DFT results

Compound & Symmetry & Case & Functional & Remark & Maximum zone-center phonon frequency (no LO-TO splitting) [cm-1] \\
\hline
cubic AlAg & Pm$\bar{3}$m & - & r²SCAN & without LO-TO splitting & 190 \\
orthorhombic HfScW$_2$Mo$_2$ & Imm2 & - & PET-MAD-S 1.6 (machine-learned potential) & without LO-TO splitting & 307 \\
trigonal HgZnSe$_2$ & P3m1 & lattice fixed to that of HgZnS$_2$ & DFT-LDA & without LO-TO splitting & 279 \\
trigonal InAlN$_2$ & P3m1 & - & GGA-PBEsol & without LO-TO splitting & 707 \\